First-principles data

Q: What does PBEsol give for random substitution of nickel by tungsten in NiSi2 (#225) (12.1 per 100 lattice sites, or 36% of the Ni sites) (remark: many defects may have changed form on relaxing; a cell changed shape, which a film might not allow; not fully relaxed)?
A: The density is 6.35 g/cm³ and the volume change from the perfect crystal with as many sites (uncertain by 0.5 points or more) is 7.0 %.

Q: What does PBEsol give for randomly located silicon vacancy defects (V_Si) in YSi (#63) (6.2 per 100 lattice sites, or 12% of the Si sites, begun with parallel moments) (remark: relaxed without spin)?
A: The density is 4.49 g/cm³ and the volume change from the perfect crystal with as many sites (uncertain by 0.5 points or more) is -0.3 %.